DFT results

| compound | case | functional | remark | adsorption energy with surface reaction, referenced to the gas-phase molecule (exothermic negative) [eV] |
|---|---|---|---|---|
| XeF$_2$ adsorbed at the bare (001) face of monoclinic HfO$_2$ | coverage 0.95 per nm², reacted: split into Xe (on Hf) and 2 × F (on Hf), 2 Xe-F bonds opened | HSE06-D3//r2SCAN+rVV10 | not checked against measurements; the surface is metastable, as it has a lower form; other products may be lower | -4.66 |